Within HSE06 on r2SCAN geometries, the (0001) extrinsic stacking fault in aluminium nitride [P6₃mc] (remark: not checked against measurements) is found to have a fault energy of 349 mJ/m².
The I2-type BSF on (0001) in cadmium(II) sulfide [P6₃mc] (ε_⊥ = −3% (tension positive), energies as enthalpies at the resulting constant normal stress) was studied in DFT (r2SCAN) (remark: not checked against measurements), where its fault energy equals 15.5 mJ/m².
Within PBEsol on r2SCAN geometries, the (111) CTB in boron nitride [F4̄3m] (rotation twin, in-plane biaxial strain of −2%) (remark: not checked against measurements) is found to have a fault energy of 47.8 mJ/m².
Within DFT (r2SCAN), the intrinsic-type stacking fault on the (111) plane of gallium(III) antimonide [F4̄3m] (n = 10×10²⁰ cm⁻³) (remark: not checked against measurements) is found to have a fault energy of 41.5 mJ/m².
Within PBEsol on r2SCAN geometries, the APB on (110) in aluminium antimonide [F4̄3m] (after in-plane translation away from the ideal configuration, under 2% in-plane biaxial compression) (remark: not checked against measurements) is found to have a fault energy of 420 mJ/m².
Within DFT (r2SCAN), the APB on (110) in zinc(II) sulfide [F4̄3m] (after in-plane rigid-body translation from the ideal structure, hole concentration 2×10²⁰ cm⁻³) (remark: not checked against measurements) is found to have a fault energy of 2439 mJ/m².
Within DFT (r2SCAN), the APB on (110) in carborundum [F4̄3m] (offset in-plane from the ideal structure, biaxially tensile-strained by 2% parallel to the plane) (remark: not checked against measurements) is found to have a fault energy of 2090 mJ/m².
Within RPBE on r2SCAN geometries, the I2-type BSF on (0001) in zirconium [P6₃/mmc] (remark: not checked against measurements) is found to have a fault energy of 230 mJ/m².
The intrinsic-type stacking fault on the (111) plane of indium(III) antimonide [F4̄3m] (2% in-plane biaxial tension (strain)) was studied in DFT (r2SCAN) (remark: not checked against measurements), where its fault energy equals 41.3 mJ/m².
Within HSE06 on r2SCAN geometries, the I1 stacking fault on (0001) in ZnO [P63mc] (with 10×10²⁰ free holes per cm³) (remark: not checked against measurements; the cell has little or no gap) is found to have a fault energy of 40.4 mJ/m².
Within DFT (r2SCAN), the I3 (T2) stacking fault on (0001) in Ru [P63/mmc] (remark: not checked against measurements) is found to have a fault energy of 822 mJ/m² and a fault energy before relaxation of 900 mJ/m².
Within RPBE on r2SCAN geometries, the intrinsic stacking fault on (111) in Cu [Fm-3m] (under 2% compressive biaxial strain in the plane) (remark: not checked against measurements) is found to have a fault energy of 34.8 mJ/m².